Computed values

AlCd₂AgS₄ (Aem2); HSEsol (remark: doubtful: it includes the strain energy of another functional's geometry); energy relative to the I4̄2m ordering: 40.27 meV/atom
BiAg₃O₄ (Amm2); mBEEF (remark: doubtful: it includes the strain energy of another functional's geometry); energy relative to the I4̄2m ordering: 45.48 meV/atom
HgBeGe₂As₄ (P1); LDA (remark: doubtful: it includes the strain energy of another functional's geometry); energy relative to the I4̄2m ordering: 10.46 meV/atom
ZnHg₂MgSe₄ (Ama2); r2SCANh (remark: doubtful: it includes the strain energy of another functional's geometry); energy relative to the I4̄2m ordering: 10.00 meV/atom
BeZnPb2As4 (Ama2); HSE06 (remark: doubtful: it includes the strain energy of another functional's geometry); energy relative to the I4̄2m ordering: 17.55 meV/atom
AgZn2GaO4 (Ama2); r2SCAN+rVV10 (remark: doubtful: it includes the strain energy of another functional's geometry); energy relative to the I4̄2m ordering: 46.80 meV/atom
HgCu₂GeS₄ (C2); MACE-MPA-0 (machine-learned potential); energy relative to the I4̄2m ordering: 16.77 meV/atom
SnGa₄Sb₂Te (Cm); r2SCAN+SOC (remark: doubtful: it includes the strain energy of another functional's geometry); energy relative to the I4̄2m ordering: 29.30 meV/atom
MgGa2SiAs4 (Aem2); SG4; energy relative to the I4̄2m ordering: 24.60 meV/atom
LiZn2ScO4 (I-4); RPA@r2SCAN; energy relative to the I4̄2m ordering: 5.225 meV/atom
ScBiCu₂Se₄ (Pmm2); LDA (remark: doubtful: it includes the strain energy of another functional's geometry); energy relative to the I4̄2m ordering: 2.402 meV/atom
BaLi2GeS4 (P-42c); GGA-PBEsol; energy relative to the I4̄2m ordering: 211.6 meV/atom; m_h* (harmonic average over directions): 1.034 m₀
Ga₄GeSb₂Te (Fmm2), chemically ordered, Fmm2; GGA-PBEsol; energy relative to the I4̄2m ordering: 9.648 meV/atom
CrCu₂Se₄ (Aem2); r2SCAN+rVV10 (remark: doubtful: it includes the strain energy of another functional's geometry); energy relative to the I4̄2m ordering: 114.5 meV/atom
Cu2ZnGeS4 (Aem2); HSE06; energy relative to the I4̄2m ordering: 2.629 meV/atom
Bi₄Pt₄Zr₂Hf (Ama2); revTPSS (remark: doubtful: it includes the strain energy of another functional's geometry); energy relative to the I4̄2m ordering: 4.607 meV/atom